- zircon (ZrSiO4), diffusion of the Cl(O)-Va(O) complex, path: the lowest for long-range travel, charge +3: r2SCAN (remark: not checked against measurements) lowest principal value of the elastic dipole difference, saddle point minus orientation-averaged ground state (positive = expansive) -10.1 eV, second-largest eigenvalue of the migration dipole tensor P_sad − ⟨Pgs⟩, ground state averaged over its orientations, positive sign for dilation 9.0 eV, largest principal value of the saddle-point elastic dipole tensor relative to the orientationally averaged ground-state dipole tensor (positive for lattice expansion) 17.1 eV
- alpha-aluminum oxide (R-3c, #167), diffusion of the Y(Al)-Va(Al) complex, path: the lowest for long-range travel, charge -3: HSE06 (remark: a rival form or path lies close; not checked against measurements) lowest principal value of the elastic dipole difference, saddle point minus orientation-averaged ground state (positive = expansive) -12.7 eV, second-largest eigenvalue of the migration dipole tensor P_sad − ⟨Pgs⟩, ground state averaged over its orientations, positive sign for dilation 9.9 eV, largest principal value of the saddle-point elastic dipole tensor relative to the orientationally averaged ground-state dipole tensor (positive for lattice expansion) 26.9 eV
- C54 titanium disilicide, interstitial boron (B(i)) diffusion, path: the lowest for long-range travel along one line: RPBE (remark: not checked against measurements) lowest principal value of the elastic dipole difference, saddle point minus orientation-averaged ground state (positive = expansive) -0.7 eV, second-largest eigenvalue of the migration dipole tensor P_sad − ⟨Pgs⟩, ground state averaged over its orientations, positive sign for dilation 4.2 eV, largest principal value of the saddle-point elastic dipole tensor relative to the orientationally averaged ground-state dipole tensor (positive for lattice expansion) 7.7 eV
- MgO (magnesia), diffusion of the Ga(Mg)-Va(Mg) complex, path: the lowest for long-range travel, charge -1: PBEsol (remark: a rival form or path lies close; not checked against measurements) lowest principal value of the elastic dipole difference, saddle point minus orientation-averaged ground state (positive = expansive) -2.3 eV, second-largest eigenvalue of the migration dipole tensor P_sad − ⟨Pgs⟩, ground state averaged over its orientations, positive sign for dilation 0.1 eV, largest principal value of the saddle-point elastic dipole tensor relative to the orientationally averaged ground-state dipole tensor (positive for lattice expansion) 13.9 eV
- Ir (iridium), diffusion of the Ti(Ir)-Va(Ir) complex, path: the lowest for long-range travel: PBEsol (remark: a rival form or path lies close; this method missed its lab check) lowest principal value of the elastic dipole difference, saddle point minus orientation-averaged ground state (positive = expansive) -2.3 eV, second-largest eigenvalue of the migration dipole tensor P_sad − ⟨Pgs⟩, ground state averaged over its orientations, positive sign for dilation 5.7 eV, largest principal value of the saddle-point elastic dipole tensor relative to the orientationally averaged ground-state dipole tensor (positive for lattice expansion) 20.3 eV
- HfO2 (hafnia) (Pca21, #29), interstitial carbon (C(i)) diffusion, path: the lowest for long-range travel along one line, charge -2: HSE06 (remark: a rival form or path lies close; not checked against measurements) lowest principal value of the elastic dipole difference, saddle point minus orientation-averaged ground state (positive = expansive) -2.0 eV, second-largest eigenvalue of the migration dipole tensor P_sad − ⟨Pgs⟩, ground state averaged over its orientations, positive sign for dilation 3.7 eV, largest principal value of the saddle-point elastic dipole tensor relative to the orientationally averaged ground-state dipole tensor (positive for lattice expansion) 16.4 eV
- GaN (gallium(III) nitride), interstitial silver (Ag(i)) diffusion, path: the lowest for long-range travel within one plane, charge +1: r2SCAN (remark: a rival form or path lies close; not checked against measurements) lowest principal value of the elastic dipole difference, saddle point minus orientation-averaged ground state (positive = expansive) -3.3 eV, second-largest eigenvalue of the migration dipole tensor P_sad − ⟨Pgs⟩, ground state averaged over its orientations, positive sign for dilation 1.2 eV, largest principal value of the saddle-point elastic dipole tensor relative to the orientationally averaged ground-state dipole tensor (positive for lattice expansion) 2.9 eV
- low quartz (silicon dioxide), interstitial iron (Fe(i)) diffusion, path: the lowest for long-range travel along one line, charge +1: PBEsol (remark: the supercell may bias an open shell's anisotropy; not checked against measurements) lowest principal value of the elastic dipole difference, saddle point minus orientation-averaged ground state (positive = expansive) -2.8 eV, second-largest eigenvalue of the migration dipole tensor P_sad − ⟨Pgs⟩, ground state averaged over its orientations, positive sign for dilation -0.9 eV, largest principal value of the saddle-point elastic dipole tensor relative to the orientationally averaged ground-state dipole tensor (positive for lattice expansion) 1.1 eV
- CuAu-I ordered InGaAs2 (P-4m2, #115), interstitial magnesium (Mg(i)) diffusion, an ordered alloy, path: the lowest for long-range travel within one plane, charge +2: r2SCAN (remark: a rival form or path lies close; not checked against measurements) lowest principal value of the elastic dipole difference, saddle point minus orientation-averaged ground state (positive = expansive) -1.1 eV, second-largest eigenvalue of the migration dipole tensor P_sad − ⟨Pgs⟩, ground state averaged over its orientations, positive sign for dilation 2.0 eV, largest principal value of the saddle-point elastic dipole tensor relative to the orientationally averaged ground-state dipole tensor (positive for lattice expansion) 3.1 eV
- cubic yttria (Ia-3, #206), diffusion of the Cl(O)-Va(O) complex, path: the lowest for long-range travel, charge +3: PBEsol (remark: a rival form or path lies close; not checked against measurements) lowest principal value of the elastic dipole difference, saddle point minus orientation-averaged ground state (positive = expansive) -1.4 eV, second-largest eigenvalue of the migration dipole tensor P_sad − ⟨Pgs⟩, ground state averaged over its orientations, positive sign for dilation 3.6 eV, largest principal value of the saddle-point elastic dipole tensor relative to the orientationally averaged ground-state dipole tensor (positive for lattice expansion) 12.2 eV
- Nb (niobium metal), diffusion of the W(Nb)-Va(Nb) complex, path: the lowest for long-range travel: PBEsol (remark: a rival form or path lies close; an unconfirmed saddle; this method missed its lab check) lowest principal value of the elastic dipole difference, saddle point minus orientation-averaged ground state (positive = expansive) -4.8 eV, second-largest eigenvalue of the migration dipole tensor P_sad − ⟨Pgs⟩, ground state averaged over its orientations, positive sign for dilation 2.1 eV, largest principal value of the saddle-point elastic dipole tensor relative to the orientationally averaged ground-state dipole tensor (positive for lattice expansion) 2.1 eV
- monoclinic gallium(III) oxide, interstitial gold (Au(i)) diffusion, path: the lowest for long-range travel along one line, charge +1: HSE06 (remark: not checked against measurements) lowest principal value of the elastic dipole difference, saddle point minus orientation-averaged ground state (positive = expansive) -2.9 eV, second-largest eigenvalue of the migration dipole tensor P_sad − ⟨Pgs⟩, ground state averaged over its orientations, positive sign for dilation -0.5 eV, largest principal value of the saddle-point elastic dipole tensor relative to the orientationally averaged ground-state dipole tensor (positive for lattice expansion) 3.4 eV
- wurtzite BeO (P63mc), F migration by the interstitial mechanism, path: the lowest for long-range travel within one plane, charge -1: HSE06 (remark: a rival form or path lies close; not checked against measurements) lowest principal value of the elastic dipole difference, saddle point minus orientation-averaged ground state (positive = expansive) -3.6 eV, second-largest eigenvalue of the migration dipole tensor P_sad − ⟨Pgs⟩, ground state averaged over its orientations, positive sign for dilation -2.1 eV, largest principal value of the saddle-point elastic dipole tensor relative to the orientationally averaged ground-state dipole tensor (positive for lattice expansion) 13.2 eV
- InP (indium(III) phosphide), interstitial chlorine (Cl(i)) diffusion, path: the lowest for long-range travel, charge +1: r2SCAN (remark: this method missed its lab check) lowest principal value of the elastic dipole difference, saddle point minus orientation-averaged ground state (positive = expansive) -1.9 eV, second-largest eigenvalue of the migration dipole tensor P_sad − ⟨Pgs⟩, ground state averaged over its orientations, positive sign for dilation 2.7 eV, largest principal value of the saddle-point elastic dipole tensor relative to the orientationally averaged ground-state dipole tensor (positive for lattice expansion) 3.4 eV
- zinc-blende ZnS (F-43m, #216), interstitial fluorine (F(i)) diffusion, path: the lowest for long-range travel, charge -1: PBEsol (remark: not checked against measurements) lowest principal value of the elastic dipole difference, saddle point minus orientation-averaged ground state (positive = expansive) -4.2 eV, second-largest eigenvalue of the migration dipole tensor P_sad − ⟨Pgs⟩, ground state averaged over its orientations, positive sign for dilation -2.3 eV, largest principal value of the saddle-point elastic dipole tensor relative to the orientationally averaged ground-state dipole tensor (positive for lattice expansion) 2.8 eV
- c-indium(III) oxide, interstitial cobalt (Co(i)) diffusion, path: the lowest for long-range travel, charge +2: PBEsol (remark: a rival form or path lies close; the supercell may bias an open shell's anisotropy; not checked against measurements) lowest principal value of the elastic dipole difference, saddle point minus orientation-averaged ground state (positive = expansive) -1.1 eV, second-largest eigenvalue of the migration dipole tensor P_sad − ⟨Pgs⟩, ground state averaged over its orientations, positive sign for dilation 8.4 eV, largest principal value of the saddle-point elastic dipole tensor relative to the orientationally averaged ground-state dipole tensor (positive for lattice expansion) 8.8 eV
- 4H-silicon carbide (P63mc, #186), interstitial hafnium (Hf(i)) diffusion, path: the lowest for long-range travel within one plane, charge +4: PBEsol (remark: a rival form or path lies close; not checked against measurements) lowest principal value of the elastic dipole difference, saddle point minus orientation-averaged ground state (positive = expansive) -20.7 eV, second-largest eigenvalue of the migration dipole tensor P_sad − ⟨Pgs⟩, ground state averaged over its orientations, positive sign for dilation -9.0 eV, largest principal value of the saddle-point elastic dipole tensor relative to the orientationally averaged ground-state dipole tensor (positive for lattice expansion) 34.7 eV
- hexagonal lanthana, diffusion of the Y(La)-Va(La) complex, path: the lowest for long-range travel within one plane, charge -3: PBEsol (remark: a rival form or path lies close; an unconfirmed saddle; not checked against measurements) lowest principal value of the elastic dipole difference, saddle point minus orientation-averaged ground state (positive = expansive) -0.5 eV, second-largest eigenvalue of the migration dipole tensor P_sad − ⟨Pgs⟩, ground state averaged over its orientations, positive sign for dilation 1.1 eV, largest principal value of the saddle-point elastic dipole tensor relative to the orientationally averaged ground-state dipole tensor (positive for lattice expansion) 9.6 eV
- InGaZnO4 (IGZO) (P2/m, #10), interstitial bromine (Br(i)) diffusion, with its cations ordered, path: the lowest for long-range travel along one line, charge +1: PBEsol (remark: a rival form or path lies close; not checked against measurements) lowest principal value of the elastic dipole difference, saddle point minus orientation-averaged ground state (positive = expansive) -15.1 eV, second-largest eigenvalue of the migration dipole tensor P_sad − ⟨Pgs⟩, ground state averaged over its orientations, positive sign for dilation -2.2 eV, largest principal value of the saddle-point elastic dipole tensor relative to the orientationally averaged ground-state dipole tensor (positive for lattice expansion) 5.0 eV
- sinoite (disilicon dinitride oxide), interstitial boron (B(i)) diffusion, path: the lowest for long-range travel within one plane, charge -1: PBEsol (remark: not checked against measurements) lowest principal value of the elastic dipole difference, saddle point minus orientation-averaged ground state (positive = expansive) -7.7 eV, second-largest eigenvalue of the migration dipole tensor P_sad − ⟨Pgs⟩, ground state averaged over its orientations, positive sign for dilation -4.7 eV, largest principal value of the saddle-point elastic dipole tensor relative to the orientationally averaged ground-state dipole tensor (positive for lattice expansion) 8.1 eV
- Ge (germanium), interstitial arsenic (As(i)) diffusion, path: the lowest for long-range travel, charge +1: HSE06 (remark: a rival form or path lies close; the same calculation in r2SCAN missed its lab check) lowest principal value of the elastic dipole difference, saddle point minus orientation-averaged ground state (positive = expansive) -9.9 eV, second-largest eigenvalue of the migration dipole tensor P_sad − ⟨Pgs⟩, ground state averaged over its orientations, positive sign for dilation -1.0 eV, largest principal value of the saddle-point elastic dipole tensor relative to the orientationally averaged ground-state dipole tensor (positive for lattice expansion) 7.1 eV
- Rh (rhodium metal), diffusion of the Cu(Rh)-Va(Rh) complex, path: the lowest for long-range travel: PBEsol (remark: a rival form or path lies close; this method missed its lab check) lowest principal value of the elastic dipole difference, saddle point minus orientation-averaged ground state (positive = expansive) -0.6 eV, second-largest eigenvalue of the migration dipole tensor P_sad − ⟨Pgs⟩, ground state averaged over its orientations, positive sign for dilation 0.2 eV, largest principal value of the saddle-point elastic dipole tensor relative to the orientationally averaged ground-state dipole tensor (positive for lattice expansion) 11.2 eV
- wurtzite AlN (P63mc), Sb migration by the interstitial mechanism, path: the lowest for long-range travel within one plane, charge -1: HSE06 (remark: depends on the cell's size; a rival form or path lies close; not checked against measurements) lowest principal value of the elastic dipole difference, saddle point minus orientation-averaged ground state (positive = expansive) -7.8 eV, second-largest eigenvalue of the migration dipole tensor P_sad − ⟨Pgs⟩, ground state averaged over its orientations, positive sign for dilation -7.7 eV, largest principal value of the saddle-point elastic dipole tensor relative to the orientationally averaged ground-state dipole tensor (positive for lattice expansion) 21.6 eV
- W (tungsten), diffusion of the Co(W)-Va(W) complex, path: the lowest for long-range travel: PBEsol (remark: this method missed its lab check) lowest principal value of the elastic dipole difference, saddle point minus orientation-averaged ground state (positive = expansive) -5.9 eV, second-largest eigenvalue of the migration dipole tensor P_sad − ⟨Pgs⟩, ground state averaged over its orientations, positive sign for dilation 1.9 eV, largest principal value of the saddle-point elastic dipole tensor relative to the orientationally averaged ground-state dipole tensor (positive for lattice expansion) 2.3 eV
- cubic diamond (carbon), interstitial hafnium (Hf(i)) diffusion, path: the lowest for long-range travel, charge 0: r2SCAN (remark: a rival form or path lies close; this method missed its lab check) lowest principal value of the elastic dipole difference, saddle point minus orientation-averaged ground state (positive = expansive) -44.1 eV, second-largest eigenvalue of the migration dipole tensor P_sad − ⟨Pgs⟩, ground state averaged over its orientations, positive sign for dilation 5.2 eV, largest principal value of the saddle-point elastic dipole tensor relative to the orientationally averaged ground-state dipole tensor (positive for lattice expansion) 51.4 eV
- HfZrO4 (HZO) (Pc, #7), interstitial arsenic (As(i)) diffusion, an ordered alloy, path: the lowest for long-range travel along one line, charge -1: PBEsol (remark: a rival form or path lies close; not checked against measurements) lowest principal value of the elastic dipole difference, saddle point minus orientation-averaged ground state (positive = expansive) -16.9 eV, second-largest eigenvalue of the migration dipole tensor P_sad − ⟨Pgs⟩, ground state averaged over its orientations, positive sign for dilation -1.8 eV, largest principal value of the saddle-point elastic dipole tensor relative to the orientationally averaged ground-state dipole tensor (positive for lattice expansion) 7.7 eV
- rutile GeO2 (P42/mnm), F migration by the vacancy mechanism, path: the lowest for long-range travel, on O's site, paired with a vacancy of O, charge +1: HSE06 (remark: a rival form or path lies close; not checked against measurements) lowest principal value of the elastic dipole difference, saddle point minus orientation-averaged ground state (positive = expansive) 12.4 eV, second-largest eigenvalue of the migration dipole tensor P_sad − ⟨Pgs⟩, ground state averaged over its orientations, positive sign for dilation 14.6 eV, largest principal value of the saddle-point elastic dipole tensor relative to the orientationally averaged ground-state dipole tensor (positive for lattice expansion) 36.4 eV
- hafnon (hafnium orthosilicate), interstitial phosphorus (P(i)) diffusion, path: the lowest for long-range travel along one line, charge -1: PBEsol (remark: not checked against measurements) lowest principal value of the elastic dipole difference, saddle point minus orientation-averaged ground state (positive = expansive) -11.9 eV, second-largest eigenvalue of the migration dipole tensor P_sad − ⟨Pgs⟩, ground state averaged over its orientations, positive sign for dilation -1.6 eV, largest principal value of the saddle-point elastic dipole tensor relative to the orientationally averaged ground-state dipole tensor (positive for lattice expansion) 6.7 eV
- Ru (ruthenium metal), diffusion of the Ta(Ru)-Va(Ru) complex, path: the lowest for long-range travel: r2SCAN (remark: a rival form or path lies close; the same calculation in PBEsol missed its lab check) lowest principal value of the elastic dipole difference, saddle point minus orientation-averaged ground state (positive = expansive) 1.4 eV, second-largest eigenvalue of the migration dipole tensor P_sad − ⟨Pgs⟩, ground state averaged over its orientations, positive sign for dilation 6.6 eV, largest principal value of the saddle-point elastic dipole tensor relative to the orientationally averaged ground-state dipole tensor (positive for lattice expansion) 11.0 eV
- rutile stannic oxide (P42/mnm, #136), interstitial chlorine (Cl(i)) diffusion, path: the lowest for long-range travel along one line, charge +1: HSE06 (remark: a rival form or path lies close; not checked against measurements) lowest principal value of the elastic dipole difference, saddle point minus orientation-averaged ground state (positive = expansive) -15.7 eV, second-largest eigenvalue of the migration dipole tensor P_sad − ⟨Pgs⟩, ground state averaged over its orientations, positive sign for dilation -9.5 eV, largest principal value of the saddle-point elastic dipole tensor relative to the orientationally averaged ground-state dipole tensor (positive for lattice expansion) 19.2 eV
- anatase (titania), interstitial gallium (Ga(i)) diffusion, path: the lowest for long-range travel, charge +3: PBEsol (remark: not checked against measurements) lowest principal value of the elastic dipole difference, saddle point minus orientation-averaged ground state (positive = expansive) -6.2 eV, second-largest eigenvalue of the migration dipole tensor P_sad − ⟨Pgs⟩, ground state averaged over its orientations, positive sign for dilation 1.0 eV, largest principal value of the saddle-point elastic dipole tensor relative to the orientationally averaged ground-state dipole tensor (positive for lattice expansion) 4.1 eV
- rock-salt zirconium mononitride, diffusion of the C(N)-Va(N) complex, path: the lowest for long-range travel: RPBE (remark: a rival form or path lies close; not checked against measurements) lowest principal value of the elastic dipole difference, saddle point minus orientation-averaged ground state (positive = expansive) -9.4 eV, second-largest eigenvalue of the migration dipole tensor P_sad − ⟨Pgs⟩, ground state averaged over its orientations, positive sign for dilation 7.5 eV, largest principal value of the saddle-point elastic dipole tensor relative to the orientationally averaged ground-state dipole tensor (positive for lattice expansion) 25.1 eV